Computed values

1. PtBiTe (space group Pmn2$_1$, #31): mBEEF mean density of states in a window of roughly ±0.2 eV centred on E$_F$ 0.498 states/eV per atom
2. AuSnIn$_2$ (space group Pm, #6), cell parameters taken from AuAgIn$_2$: N12 mean density of states in a window of roughly ±0.2 eV centred on E$_F$ 0.377 states/eV per atom, average band velocity magnitude at E$_F$ 9.860 10⁵ m/s
3. NbCoGa$_2$ (space group P4/mmm, #123): optB86b-vdW+SOC mean density of states in a window of roughly ±0.2 eV centred on E$_F$ 0.531 states/eV per atom, maximum atom-resolved spin moment 0.371 Bohr magnetons, maximum absolute m$_{orb}$ over all atomic sites 0.019 Bohr magnetons
4. Zr$_4$N$_3$ (space group Cmmm, #65), cell parameters taken from Ti$_4$N$_3$: r2SCAN+D3(BJ) mean density of states in a window of roughly ±0.2 eV centred on E$_F$ 0.356 states/eV per atom
5. YPt$_2$Ag (space group I4/mmm, #139): PBEsol mean density of states in a window of roughly ±0.2 eV centred on E$_F$ 0.315 states/eV per atom, average band velocity magnitude at E$_F$ 6.576 10⁵ m/s, modulus of rigidity (Hill average) 61.12 GPa, VRH Young's modulus 161.9 GPa, C$_{11}$ 204.2 GPa, C$_{12}$ 110.8 GPa
6. BaCa$_2$LaNi (space group P4/mmm, #123): MS-B86bl mean density of states in a window of roughly ±0.2 eV centred on E$_F$ 0.861 states/eV per atom
7. HfTiZn$_2$ (space group P4mm, #99), cell parameters taken from HfTiAg$_2$: r2SCAN mean density of states in a window of roughly ±0.2 eV centred on E$_F$ 0.663 states/eV per atom, average band velocity magnitude at E$_F$ 3.679 10⁵ m/s
8. SrPdSi$_3$ (space group I4mm, #107): r2SCAN mean density of states in a window of roughly ±0.2 eV centred on E$_F$ 0.317 states/eV per atom, intraband plasma frequency ω$_p$ (isotropic average) 5.231 eV, in-plane Drude plasma frequency 5.753 eV, ω$_p$ ∥ c 3.986 eV, direction-averaged resistivity scaling figure of merit (ρ$_{0λ}$) 15.12 10⁻¹⁶ Ω m², basal-plane ρλ 13.06 10⁻¹⁶ Ω m²